First-principles data

According to LAK on r2SCAN geometries, an O atom (bonded to 1 In, 1 Ga and 1 Zn at 1.80 to 2.07 Å) in InGaZnO4 in the amorphous phase (sample 8, generated by quenching, no defect introduced) (remark: such values missed their lab check; a learned potential made the glass) has a quadrupole coupling C_Q of ¹⁷O of 5.03 MHz. At the HSE06 on r2SCAN geometries level, an O atom (bonded to 2 In, 1 Ga and 1 Zn; 3.76 Å from the defect) at interstitial H (charge +1; as a hydroxyl; nearest metals Zn at 2.3 Å, In at 2.3 Å, Zn at 2.4 Å, Ga at 2.7 Å and Zn at 3.0 Å) in amorphous In-Ga-Zn oxide (In:Ga:Zn = 2:1:3) (remark: such values missed their lab check; a learned potential made the glass) shows a quadrupole coupling C_Q of ¹⁷O of 3.17 MHz. At the HSE06 on r2SCAN geometries level, an O atom (bonded to 3 In and 1 Zn; 3.13 Å from the defect) (the lower in coupling of 2 such) at an O vacancy (charge 0; the missing O was bonded to 2 In and 3 Zn; nearest metals Zn at 1.7 Å, In at 2.0 Å, Zn at 2.2 Å, Zn at 2.6 Å and In at 2.6 Å) in amorphous indium-zinc oxide (1:1 In:Zn) (remark: such values missed their lab check; a learned potential made the glass) shows a quadrupole coupling C_Q of ¹⁷O of -1.91 MHz. According to HSE06 on r2SCAN geometries, an O atom (bonded to 1 In and 2 Ga; 3.58 Å from the defect) at an O vacancy holding one H (charge -1; as H on metal; the missing O was bonded to 3 In; nearest metals In at 1.7 Å, In at 1.9 Å, In at 2.4 Å, Ga at 3.4 Å and In at 3.4 Å) in amorphous In-Ga oxide (In:Ga = 1:1) (remark: such values missed their lab check; a learned potential made the glass; metals trap two of the electrons, and in HSE06 such forms are almost never as stable as charge +1) has a quadrupole coupling C_Q of ¹⁷O of -4.50 MHz. At the r²SCAN level, an O atom (bonded to 1 In and 3 Zn at 1.91 to 2.28 Å) in amorphous In-Ga-Zn-O (In:Ga:Zn = 3:1:2) (sample 2, generated by quenching, no defect introduced) (remark: such values missed their lab check; a learned potential made the glass; the sign means little, as η is near 1) shows a quadrupole coupling C_Q of ¹⁷O of -2.19 MHz and a field-gradient asymmetry η of 0.97. At the r²SCAN level, an O atom (bonded to 1 Ga and 3 Zn; 3.02 Å from the defect) at an O vacancy (charge +2; the missing O was bonded to 1 In, 1 Ga and 1 Zn; nearest metals Ga at 1.9 Å, In at 2.1 Å, Zn at 2.3 Å, Zn at 3.2 Å and Zn at 3.3 Å) in amorphous In-Ga-Zn-O (In:Ga:Zn = 1:1:4) (remark: such values missed their lab check; a learned potential made the glass; includes a lasting rearrangement of the glass) shows a quadrupole coupling C_Q of ¹⁷O of 2.09 MHz and a field-gradient asymmetry η of 0.49. At the HSE06 on r2SCAN geometries level, an O atom (bonded to 2 Ga and 1 Zn; 2.74 Å from the defect) at an O vacancy (charge 0; the missing O was bonded to 1 In and 3 Ga; nearest metals Ga at 1.4 Å, Ga at 1.5 Å, Ga at 2.4 Å, In at 2.4 Å and Ga at 3.2 Å) in amorphous In-Ga-Zn-O (In:Ga:Zn = 1:3:2) (remark: such values missed their lab check; a learned potential made the glass) shows a quadrupole coupling C_Q of ¹⁷O of -6.03 MHz. At the LAK on r2SCAN geometries level, an O atom (bonded to 1 In, 1 Ga and 1 Zn; 2.65 Å from the defect) at an O vacancy holding two H (charge +2; as one H on metal and a hydroxyl; the missing O was bonded to 2 In and 2 Zn; nearest metals Zn at 1.9 Å, In at 2.2 Å, In at 2.2 Å, Zn at 2.6 Å and Zn at 3.5 Å) in amorphous In-Ga-Zn-O (In:Ga:Zn = 2:1:1) (remark: such values missed their lab check; a learned potential made the glass) shows a quadrupole coupling C_Q of ¹⁷O of 4.28 MHz. According to LAK on r2SCAN geometries, an O atom (bonded to 1 In and 3 Zn; 3.72 Å from the defect) at interstitial H (charge +1; as a hydroxyl; nearest metals Zn at 2.3 Å, Zn at 2.4 Å, Zn at 2.4 Å, In at 2.5 Å and Ga at 3.0 Å) in amorphous In-Ga-Zn-O (In:Ga:Zn = 4:2:3) (remark: such values missed their lab check; a learned potential made the glass) has a quadrupole coupling C_Q of ¹⁷O of -3.18 MHz. At the LAK on r2SCAN geometries level, an O atom (bonded to 2 In and 2 Zn; to 1 In and 2 Zn without the defect; 3.71 Å from the defect) at interstitial H (charge -1; as a hydroxyl; nearest metals Zn at 2.6 Å, In at 2.7 Å, In at 2.7 Å, In at 2.8 Å and Zn at 3.0 Å) in amorphous In-Ga-Zn oxide (In:Ga:Zn = 2:1:2) (remark: such values missed their lab check; a learned potential made the glass; metals trap two of the electrons, and in HSE06 such forms are almost never as stable as charge +1; includes a lasting rearrangement of the glass) shows a quadrupole coupling C_Q of ¹⁷O of 3.68 MHz.